Compound, Symmetry, Theory, Remark, Calculated bandgap energy [eV]
hexagonal Fe₂MoO₆, "P6₃/mmc, #194", r2SCAN+U, -, 2.38
triclinic SbB₂O₂F₅, "P1, #1", r2SCAN+rVV10, -, 5.99
In2TeS5, I-4, r2SCAN+rVV10, -, 1.27
trigonal TiWSn₂, "P3m1, #156", r2SCAN meta-GGA, -, 0.00
Rb4Ge3SiTe6, P21, r2SCAN+rVV10, -, 1.69
Mn2GeTe4, P-4m2, r2SCAN+rVV10, -, 0.20
orthorhombic HgZn₂Se₂I₂, "Fmm2, #42", r2SCAN meta-GGA, -, 2.01
CuIr2O5, Cmmm, r2SCAN meta-GGA, -, 0.00
Ca2WAl, P63/m, r2SCAN meta-GGA, -, 0.00
CH, P-3m1, HSE06 hybrid DFT, -, 4.50
triclinic Ni₃Mo₂N₄, "P1̄, #2", r2SCAN meta-GGA, -, 0.00
rhombohedral Mg₃Be₄As₄Se, "R3̄m, #166", r2SCAN+rVV10, -, 1.29
Bi4As2S3, P-3m1, r2SCAN+rVV10, without spin-orbit coupling, 0.78
HfSn2O6, P21/c, r2SCAN+rVV10, -, 2.65
trigonal ordered FrNdMg₀.₅Cd₀.₅Po₃, "P3m1, #156", HSE06 hybrid DFT, 4f levels left out, 1.14
rhombohedral AsTeCl, "R3m, #160", r2SCAN+rVV10, -, 1.38